Simulation summary

Compound  Space group  Case  Method  Remark  Result
gaseous GaMe2(NCO)  -  name: (isocyanato)dimethylgallium  ωB97M-V//ωB97X-D3(BJ)  -  ΔE for cation relaxation from the neutral equilibrium structure -0.52 eV
AlN (aluminum nitride)  P63mc  zirconium on an aluminum site at an I2-type (0001) stacking fault, charge +1  PBEsol on r2SCAN geometries  not checked against measurements  dopant segregation energy at the site closest to the fault plane, taken from the side of the polar fault with the lower dopant energy, negative values meaning segregation is favored 0.369 eV; minimum segregation energy over sites near the planar fault, for the side of the polar fault on which the defect has the lower energy, negative if bound to the fault 0.021 eV
Zn0.67Mg0.33O in the NaCl (B1) structure containing 16.7% beryllium on the metal sites  -  stress-free, one quasi-random Zn24Mg16Be8O48 cell  r2SCAN+rVV10  -  effective number of nearest neighbors of O 3.8; d_mean(O), bond length 1.901 Å
gas-phase reaction [ZnCl(OMe)]2 → 2 ZnCl(OMe)  -  -  a collision-limit estimate on ωB97M-V//PBE0-D3(BJ)  not checked against measurements  log10 k_∞ (s⁻¹), upper bound, 200 °C -2.2; log10 k_∞ (s⁻¹), upper bound, 300 °C 1.5; log10 k_∞ (s⁻¹), upper bound, 400 °C 4.1
initially bare cubic TaN(100), after replacing 5.2 N per nm² by 3 Cl each  -  0.77 nm² cell  rev-vdW-DF2//r2SCAN+rVV10  a rebuilt layer, which a real surface needn't reach; r2SCAN+rVV10's magnetism here may be an artefact; the slab may be too thin; the starting surface has a lower form  WF 4.43 eV; ΔΦ relative to the unmodified surface 0.92 eV
K–Sn pair (neutral atoms, isolated)  -  lowest electronic state found, spin-unrestricted  scalar-relativistic r2SCAN  -  net number of unpaired electrons at 0.6 Å 3; net number of unpaired electrons at 0.7 Å 3; net number of unpaired electrons at 0.8 Å 3; net number of unpaired electrons at 0.9 Å 3; net number of unpaired electrons at 1 Å 1; net number of unpaired electrons at 1.1 Å 1
Zr5CuSb3  P63/mcm  r2SCAN structure  LAK  -  average carrier speed at the Fermi level 4.12 ×10⁵ m/s
reaction CuCl* → Cu* + Cl* on Al-terminated θ-CuAl2(001) precovered with 6.8 CH3 per nm²  -  1.46 nm² cell  harmonic transition-state theory on RPBE//rev-vdW-DF2  the saddle has no imaginary mode on a rigid slab; the surface itself rearranges; the layer rearranges into a higher form than its reference, and a lower one may exist  common logarithm of the reaction probability per surface collision from the gas phase at 300 °C, layer blocking not included 0.0
aqueous-phase Ge–H bond breaking by the OH⁻ ion in GeH(GeH3)2-H (a molecular model of germanium)  -  3 further explicit waters, etchant at 1 mol/L, direct path with no adduct  r2SCAN-D4/SMD//B3LYP-D4  this method missed its lab check; the change with temperature is unreliable; rough, as its top isn't a saddle; ωB97M-V's barriers for Ge and SiGe are far above those from measured etch rates  log10 k (Eyring, per bond, k in s⁻¹, 80 °C, 1 M etchant) -6.8
a-InGaZnO4 at a low density of 5.24 g/cm³  -  Ga atom (neighbours O at 1.94, 1.95, 2.00 and 2.00 Å; H at 1.69 Å; nearest metal Zn at 2.91 Å; 1.69 Å from the defect) at an O vacancy holding two H (charge +2; as one H on metal and a hydroxyl; the missing O was bonded to 2 Ga and 1 Zn; nearest metals Ga at 1.9 Å, Ga at 1.9 Å, Zn at 2.6 Å, In at 3.6 Å and Ga at 3.8 Å)  LAK on r2SCAN geometries  such values missed their lab check; a learned potential made the glass  ⁷¹Ga quadrupole coupling constant (C_Q) -9.9 MHz; quadrupolar asymmetry 0.73
Be–Na pair (neutral atoms, isolated)  -  lowest electronic state found, relative to the separate atoms  scalar-relativistic PBE0  not checked against measurements  pair potential V(r) at r = 1.2 Å 8.699 eV; pair potential V(r) at r = 1.3 Å 6.793 eV; pair potential V(r) at r = 1.4 Å 5.358 eV; pair potential V(r) at r = 1.5 Å 4.220 eV; pair potential V(r) at r = 1.6 Å 3.296 eV; pair potential V(r) at r = 1.8 Å 1.944 eV
Sr–I pair (neutral atoms, isolated)  -  lowest electronic state found, relative to the separate atoms  scalar-relativistic LDA  not checked against measurements  pair potential V(r) at r = 0.35 Å 7967.9 eV; pair potential V(r) at r = 0.4 Å 5473.4 eV; pair potential V(r) at r = 0.45 Å 3897.8 eV; pair potential V(r) at r = 0.5 Å 2883.5 eV; pair potential V(r) at r = 0.6 Å 1679.5 eV; pair potential V(r) at r = 0.7 Å 1002.1 eV
bare TiN(100) slab  -  reaction Mo(NMe2)4 → C8H23MoN4* + H* (by C-H scission, on the surface's metal atoms; Mo(NMe2)4 = tetrakis(dimethylamido)molybdenum) at a full inhibitor layer of butanethiol (bound by BuSH → C4H9S* + ½ H2; 5.6 per nm²), 1.78 nm² cell, gas at 10 Pa  transition-state theory on rev-vdW-DF2//r2SCAN+rVV10  not checked against measurements; from a constrained structure, not a true saddle; its electronic state is in doubt; the final products' energy is unknown; the reference layer relaxed to a lower form; with estimated vibrations  log₁₀ of the net reaction rate per surface site (s⁻¹) at 150 °C, side reactions ignored -78.1; log₁₀ of the net reaction rate per surface site (s⁻¹) at 250 °C, side reactions ignored -64.5; log₁₀ of the net reaction rate per surface site (s⁻¹) at 350 °C, side reactions ignored -55.2
reaction Al(N(CH3)2)2(Cp)* → Al(N(CH3)2)(Cp)* + N(CH3)2* on Al-terminated RuAl(100)  -  -  rev-vdW-DF2  -  Al–N distance in the transition state, breaking bond 3.14 Å; magnitude of the imaginary vibrational wavenumber at the saddle point, slab kept rigid 121 cm-1; Q_ads^TS (Bader, net) -1.85 e; ZPE difference between transition state and initial state -0.05 eV
amorphous indium gallium zinc oxide with an atomic ratio of In:Ga:Zn = 1:2:1  -  Ga atom (bonded to 4 O at 1.79 to 1.91 Å) (the higher in coupling of 2 such), defect-free, quenched sample 4  LAK on r2SCAN geometries  such values missed their lab check; a learned potential made the glass; the sign means little, as η is near 1  ⁷¹Ga quadrupole coupling constant (C_Q) 15.3 MHz
ferroelectric orthorhombic hafnium oxide  -  vacant oxygen site paired with an aluminum substitutional on hafnium, in its lowest form at each charge  DFT (r2SCAN)  not checked against measurements  charge-state transition level (0/-1) referenced to the VBM 3.66 eV; dε(0/-1)/dP, referenced to the VBM 7 meV/GPa; ∂(E_CBM − ε(0/-1))/∂P 4 meV/GPa